First-principles data

r²SCAN predicts that Pd2AgZn (P4/mmm) (spin-orbit: if heavy) has an electrical resistivity of a square nanowire 8 nm wide at 300 K (r2SCAN, with any SOC correction) of 20.0 micro-ohm cm.

r²SCAN predicts that VTi5Ge12 (F222, orthorhombic) (spin-orbit: if heavy) has an electrical resistivity of a square nanowire 8 nm wide at 300 K (r2SCAN, with any SOC correction) of 35.9 micro-ohm cm.

r²SCAN predicts that TiSiAs (P4/nmm) (spin-orbit: if heavy) has an electrical resistivity of a square nanowire 8 nm wide at 300 K (r2SCAN, with any SOC correction) of 31.9 micro-ohm cm.

r²SCAN gives AlGaNi2 (Fm-3m, cubic) (spin-orbit: if heavy) an electrical resistivity of a square nanowire 8 nm wide at 300 K (r2SCAN, with any SOC correction) of 18.3 micro-ohm cm.